We ran PBEsol on PbSiBi2 [R3m] and found that its density is 8.021 g/cm³, its mean distance to the nearest neighbour is 2.860 Å, its lattice constant a is 4.892 Å, its lattice constant c is 19.57 Å and its mean distance from the Bi site to its first shell of neighbours is 2.884 Å.
When CrMoN2 [P63/mmc] is calculated with MACE-MPA-0 (machine-learned potential), the volume is 9.3 Å³/atom.
We ran rSCAN on ScHf2TaO8 [I-4] (+1% biaxial strain in the (001) plane) and found that its calculated band gap is 4.15 eV.
When CdCoO2 [R-3m] is calculated with LDA+U, the largest spin moment on one atom is 2.716 μB.
When pyrite-type ZnSe2 is calculated with LDA (remark: doubtful: it includes the strain energy of another functional's geometry), the energy of formation is -0.30 eV/atom.
We ran PBE on TaNbAl10 [P312] (+0.75% biaxial strain in the (0001) plane) and found that its strain normal to the (0001) plane is -0.634 %.
We ran r2SCAN on Pb2ZrSnO6 [P4mm] and found that its energy of formation is -2.18 eV/atom.
Measurements on Si3N4 (P63/m) find a density of 3.196 g/cm³ (β, powder, X-ray density, X-ray diffraction) and a = 7.61, c = 2.91 Å (β). We ran PBEsol on β-Si3N4 [P63/m] (started as P63/m) and found that its density is 3.176 g/cm³, its mean distance to the nearest neighbour is 1.737 Å, its lattice constant a is 7.628 Å, its lattice constant c is 2.912 Å and its shortest distance from Si to another atom is 1.734 Å.
When PbHgS2 [R-3m] (on the lattice of CdHgS2) is calculated with LDA, the density of states within about 0.2 eV of the Fermi level is 0.187 states/eV per atom and the mean Fermi velocity is 5.629 10⁵ m/s.
When TaMoSe3Te [P3m1] is calculated with rev-vdW-DF2, the calculated band gap is 0.00 eV.
We ran PBE on ScAgTi2O6 [I-42m] and found that its calculated smallest direct gap is 1.788 eV.
We ran PBE+D3(BJ) on WNbS2Se2 [P3m1] and found that its density of states at the Fermi level is 0.487 states/eV per atom.
When Nb5CN4 [R-3m] (at 20 GPa) is calculated with r2SCAN, the change in volume is -5.527 %.
We ran PBE on PdNiSi2 [P21/m] (+0.75% biaxial strain in the (001) plane) and found that its density of states within about 0.2 eV of the Fermi level is 0.325 states/eV per atom, its energy relative to the unstrained cell is 1.074 meV/atom and its mean in-plane stress, positive in tension is 1.717 GPa.
We ran HSE06 on KRbCd2O3 [R-3m] and found that its calculated smallest direct gap is 0.820 eV.
When Mg2Zn3O5 [Imm2] (-0.5% biaxial strain in the (010) plane) is calculated with PBEsol, the volume is 11.8 Å³/atom.